| Formula | Symmetry | System | Functional | Remark | Result |
|---|---|---|---|---|---|
| 1T-SnSe₂ | - | conduction electrons | HSE06 + SOC | - | Seebeck coefficient at 600 K (doping 1e+18 per cm³) -614 μV/K; Seebeck coefficient at 600 K (doping 1e+19 per cm³) -416 μV/K; Seebeck coefficient at 600 K (doping 1e+20 per cm³) -224 μV/K; Seebeck coefficient at 600 K (doping 1e+21 per cm³) -68 μV/K |
| PtBaTeO₆ | P312 | conduction electrons | r2SCAN + SOC | - | Seebeck coefficient at 600 K (doping 1e+18 per cm³) -715 μV/K; Seebeck coefficient at 600 K (doping 1e+19 per cm³) -517 μV/K; Seebeck coefficient at 600 K (doping 1e+20 per cm³) -325 μV/K; Seebeck coefficient at 600 K (doping 1e+21 per cm³) -158 μV/K |
| Al(SO4)(OH) | C2/c | electrons | r2SCAN + SOC | - | Seebeck coefficient at 600 K (doping 1e+18 per cm³) -492 μV/K; Seebeck coefficient at 600 K (doping 1e+19 per cm³) -297 μV/K; Seebeck coefficient at 600 K (doping 1e+20 per cm³) -123 μV/K |
| 1T-HfS₂ | - | conduction electrons | r2SCAN + SOC | The undoped crystal's own electrons and holes change the coefficient by 10 μV/K or more up to 10¹⁸ per cm³ at 900 K, and the second set's often at heavier doping and lower temperature too. Those values hang on the gap, and on giving electrons and holes the same relaxation time. r2SCAN usually makes a gap too narrow. HSE06 gives these bands a gap of 1.84 eV | Seebeck coefficient at 600 K (doping 1e+18 per cm³) -707 μV/K; Seebeck coefficient at 600 K (doping 1e+19 per cm³) -509 μV/K; Seebeck coefficient at 600 K (doping 1e+20 per cm³) -314 μV/K; Seebeck coefficient at 600 K (doping 1e+21 per cm³) -140 μV/K |
| La₂GeMoO₈ | I-4 | p-type carriers | HSE06 + SOC | - | Seebeck coefficient at 600 K (doping 1e+18 per cm³) 832 μV/K; Seebeck coefficient at 600 K (doping 1e+19 per cm³) 634 μV/K; Seebeck coefficient at 600 K (doping 1e+20 per cm³) 435 μV/K; Seebeck coefficient at 600 K (doping 1e+21 per cm³) 237 μV/K |
| full-Heusler Pd₂YSb | - | conduction electrons | r2SCAN + SOC | The undoped crystal's own electrons and holes change the coefficient by 10 μV/K or more up to 10²¹ per cm³ at 300 K, up to 10²¹ at 600 K and up to 10²¹ at 900 K, and the second set's often at heavier doping and lower temperature too. Those values hang on the overlap, and on giving electrons and holes the same relaxation time. HSE06 gives these bands no gap | Seebeck coefficient at 600 K (doping 1e+18 per cm³) -12 μV/K; Seebeck coefficient at 600 K (doping 1e+19 per cm³) -12 μV/K; Seebeck coefficient at 600 K (doping 1e+20 per cm³) -12 μV/K; Seebeck coefficient at 600 K (doping 1e+21 per cm³) -9 μV/K |
| SnZnF₆ | R-3 | p-type carriers | HSE06 + SOC | - | Seebeck coefficient at 600 K (doping 1e+18 per cm³) 830 μV/K; Seebeck coefficient at 600 K (doping 1e+19 per cm³) 632 μV/K; Seebeck coefficient at 600 K (doping 1e+20 per cm³) 433 μV/K; Seebeck coefficient at 600 K (doping 1e+21 per cm³) 234 μV/K |
| Zn₄B₆O₁₃ | I-43m | conduction electrons | HSE06 + SOC | - | Seebeck coefficient at 600 K (doping 1e+18 per cm³) -528 μV/K; Seebeck coefficient at 600 K (doping 1e+19 per cm³) -332 μV/K; Seebeck coefficient at 600 K (doping 1e+20 per cm³) -151 μV/K; Seebeck coefficient at 600 K (doping 1e+21 per cm³) -40 μV/K |